HSE06 + spin-orbit coupling gives In0.9375Ga0.0625As0.5625Sb0.4375/Al0.1875Ga0.8125Sb on InP0.5Sb0.5(110) a conduction band offset (Al0.1875Ga0.8125Sb relative to In0.9375Ga0.0625As0.5625Sb0.4375) of 0.665 eV, a valence band offset (In0.9375Ga0.0625As0.5625Sb0.4375 relative to Al0.1875Ga0.8125Sb) of -0.185 eV, a calculated band gap of In0.9375Ga0.0625As0.5625Sb0.4375 of 0.0811 eV and a calculated band gap of Al0.1875Ga0.8125Sb of 0.561 eV.
r2SCAN+rVV10 with HSE06 band edges gives Fm-3m MgO(100) on Imma BaPbO3(121) a valence band offset (MgO relative to BaPbO3) of -0.0855 eV and a conduction band offset (MgO relative to BaPbO3) of 6.09 eV.
r2SCAN+rVV10 with HSE06 band edges gives the GaAs(110)/ScAlO3(100) interface a valence band offset (GaAs relative to ScAlO3) of 3.44 eV and a conduction band offset (GaAs relative to ScAlO3) of -1.79 eV.
r2SCAN+rVV10 with HSE06 band edges gives the AlInP2(100) [zincblende (110)]/Ba2ZnN2(001) interface a valence band offset (AlInP2 relative to Ba2ZnN2) of -1.44 eV and a conduction band offset (AlInP2 relative to Ba2ZnN2) of -0.437 eV.
r2SCAN+rVV10 gives an InI(001)/cubic La2O3(110) stack a work of separation of 0.751 J/m^2, a shortest distance across the interface of 2.14 angstrom and an interface dipole potential of 2.25 eV.
r2SCAN+rVV10 with HSE06 band edges predicts that the SiC2N4(110)/YNiBi(110) interface has a valence band offset (SiC2N4 relative to YNiBi) of -2.67 eV and a conduction band offset (SiC2N4 relative to YNiBi) of 2.68 eV.
r2SCAN+rVV10 gives a cubic CdS(110)/IrAs3(110) stack a work of separation of 1.13 J/m^2, a shortest distance across the interface of 2.40 angstrom and an interface dipole potential of 0.617 eV.
r2SCAN+rVV10 predicts that Rh(111)/K-terminated KMgF3(001) (cubic perovskite structure) has an interfacial distance of 3.03 angstrom.
r2SCAN+rVV10 predicts that Mg2ZnS3 [Cmc21, orthorhombic] has a bulk elastic modulus of 67 GPa.
r2SCAN+rVV10 gives I4/mmm Ca4P2O(110) on Pnma YCuS2(100) a work of separation of 0.504 J/m^2, a shortest distance across the interface of 2.73 angstrom and an interface dipole potential of -1.78 eV.
r2SCAN+rVV10 predicts that a tetragonal BaTiO3(110)/LaTaO4(100) stack has a work of separation of 1.34 J/m^2, a shortest distance across the interface of 2.36 angstrom and an interface dipole potential of 0.262 eV.
r2SCAN+rVV10 predicts that Fm-3m Ag(111) on Cmce BaSiN2(010) has a shortest distance across the interface of 3.33 angstrom and an interface dipole potential of 2.71 eV.
r²SCAN predicts that the a-SiO2/a-HfO2 interface with Ac–Sn oxide interlayer (cation ratio 50:50) (remark: a learned potential made the glass) has a Vt shift of -0.503 V, an added thickness of 3.06 angstrom and an energy per cation relative to the crystalline oxide of -0.007 eV.
r2SCAN+rVV10 predicts that a PdAs2(100)/CdZnTe2(100) [zincblende (110)] stack (remark: this method failed a lab check: work of separation) has a work of separation of 0.659 J/m^2.
r2SCAN+rVV10 gives a KBr(110)/Si(110) stack, lattice match 2 a work of separation of 0.335 J/m^2, a shortest distance across the interface of 2.47 angstrom and an interface dipole potential of -2.19 eV.
r2SCAN with HSE06 band edges gives a TaN/AlGaSb2(001) Schottky contact (remark: this method failed a lab check: a barrier's change between two contacts on one III–V crystal; this method failed a lab check: a barrier's change between two nitrides or other such compounds on Si or Ge) an n-SBH of 0.337 eV and a p-SBH of 0.511 eV.
r2SCAN+rVV10 with HSE06 band edges predicts that the SnSe2(0001)/Si(100) interface, lattice match 3 has a valence band offset (SnSe2 relative to Si) of -0.130 eV and a conduction band offset (SnSe2 relative to Si) of 0.0227 eV.
r2SCAN+rVV10 gives a Rh(100)/AgLaOS(001) stack a shortest distance across the interface of 2.35 angstrom and an interface dipole potential of 2.54 eV.
r2SCAN+rVV10 gives an YAlO3(100)/La2Zr2O7(110) stack, lattice match 2 a work of separation of 1.25 J/m^2, a shortest distance across the interface of 1.94 angstrom and an interface dipole potential of 0.499 eV.
r2SCAN+rVV10 gives R-3c LaAlO3(10-11) on R-3m GaGeTe(0001), fit 2 a work of separation of 0.290 J/m^2, a shortest distance across the interface of 3.19 angstrom and an interface dipole potential of -0.0598 eV.
r2SCAN+rVV10 with HSE06 band edges predicts that Pd(111)/Mg2SiO4(100) (olivine structure) has an n-SBH of 3.96 eV.
r2SCAN+rVV10 predicts that a GaP(110)/Ge(110) stack, lattice match 3 has a work of separation of 1.68 J/m^2, a shortest distance across the interface of 2.39 angstrom and an interface dipole potential of 0.194 eV.
r2SCAN+rVV10 with HSE06 band edges gives the BiS2(10-1)/CaF2(111) interface a valence band offset (BiS2 relative to CaF2) of 4.18 eV and a conduction band offset (BiS2 relative to CaF2) of -3.88 eV.
r2SCAN+rVV10 gives a Ti2N(210)/rhombohedral CuAlO2(01-12) stack (remark: this method failed a lab check: work of separation) a work of separation of 2.18 J/m^2.